Calculated properties

[r2SCAN+rVV10//rev-vdW-DF2] HCOOH adsorbed on Ru(0001) precovered with 2.5 acac per nm², 1.59 nm² cell, acac: acetylacetonate (remark: the same calculation in rev-vdW-DF2 missed its lab check on clean surfaces; the clean surface's cell may differ in width): adsorption energy penalty vs. the clean surface (positive = weaker binding) = 0.15 eV
[optB88-vdW//rev-vdW-DF2] N atom on Ir(111) precovered with 2.5 N,N′-dimethylacetamidinate (Me-amd) groups per nm², 1.61 nm² cell, Me-amd: N,N'-dimethylacetamidinate (remark: the same calculation in rev-vdW-DF2 missed its lab check on clean surfaces; the clean surface's cell may differ in width): adsorption energy penalty vs. the clean surface (positive = weaker binding) = -0.02 eV
[r2SCAN+rVV10//rev-vdW-DF2] Mo(cyclo[C(CH2)CHCHCHCHCH])(PhMe) adsorbed on Mo(110) precovered with 9.1 O per nm², 1.75 nm² cell (remark: the same calculation in rev-vdW-DF2 missed its lab check on clean surfaces; an adsorbate's ring lies on the surface, and has nearly left its metal; it binds differently on the clean surface): adsorption energy penalty vs. the clean surface (positive = weaker binding) = 2.49 eV
[optB88-vdW//rev-vdW-DF2] C2H5/Rh(111) (methylcyclopentadienyl precoverage 1.9 nm⁻²), A = 1.57 nm² (remark: the same calculation in rev-vdW-DF2 missed its lab check on clean surfaces; the clean surface's cell may differ in width): adsorption energy penalty vs. the clean surface (positive = weaker binding) = 0.02 eV
[rev-vdW-DF2] SiH2I adsorbed on Co/Si-terminated CoSi(100) precovered with 1.9 (EtCp) per nm², 1.56 nm² cell (remark: this method missed its lab check on clean surfaces; the clean surface's cell may differ in width): adsorption energy penalty vs. the clean surface (positive = weaker binding) = -0.07 eV